| Compound | Space group | System | Functional | Result |
|---|---|---|---|---|
| SnGe | P3m1 | - | PBEsol | frequency of the lowest Γ-point optical mode (negative values denote imaginary frequencies) 33.74 cm⁻¹ |
| Al3GaBP5 | R3m | -2% biaxial strain in the (0001) plane | r2SCAN | frequency of the lowest Γ-point optical mode (negative values denote imaginary frequencies) 69.70 cm⁻¹; relative permittivity εr (electronic contribution, averaged over directions) 8.341; long-wavelength index of refraction (isotropic average) 2.888 |
| Li4SrSb2 | R-3m | - | PET-MAD-S 1.6 (machine-learned potential) | frequency of the lowest Γ-point optical mode (negative values denote imaginary frequencies) 64.72 cm⁻¹ |
| ScI3 | R-3 | - | rVV10 | frequency of the lowest Γ-point optical mode (negative values denote imaginary frequencies) 44.35 cm⁻¹ |
| In2Ag4CaSr5 | C2/m | - | PET-OMat-S (machine-learned potential) | frequency of the lowest Γ-point optical mode (negative values denote imaginary frequencies) 19.76 cm⁻¹ |
| PdTeSe4 | C2/m | - | rVV10 | frequency of the lowest Γ-point optical mode (negative values denote imaginary frequencies) 60.56 cm⁻¹ |
| Al2GaAs3 | I-4m2 | at 3 GPa | PBEsol | frequency of the lowest Γ-point optical mode (negative values denote imaginary frequencies) 73.09 cm⁻¹; orientation-averaged phonon thermal conductivity at room temperature 36.12 W/m·K; phonon thermal conductivity perpendicular to the c-axis at room temperature 39.66 W/m·K; lattice thermal conductivity (κxx + κyy + κzz)/3 at room temperature with one isotope per element 36.45 W/m·K |
| CuAg3 | Pmm2 | - | PBEsol | frequency of the lowest Γ-point optical mode (negative values denote imaginary frequencies) 75.15 cm⁻¹; electron-phonon coupling constant λ 0.198; electronic mean free path ℓ at room temperature 30.01 nm |
| SrGeNb2O8 | C2/m | - | PET-OMAD-S (machine-learned potential) | frequency of the lowest Γ-point optical mode (negative values denote imaginary frequencies) 64.15 cm⁻¹ |
| Sn3Cu2 | P-3m1 | - | r2SCAN | frequency of the lowest Γ-point optical mode (negative values denote imaginary frequencies) 57.07 cm⁻¹ |
| PdNiAuIn | Pmmm | -2% biaxial strain in the (001) plane | r2SCAN | frequency of the lowest Γ-point optical mode (negative values denote imaginary frequencies) 86.53 cm⁻¹ |
| NaYSTe | R3m | on the lattice of YInSTe | HSE06 | frequency of the lowest Γ-point optical mode (negative values denote imaginary frequencies) 66.24 cm⁻¹ |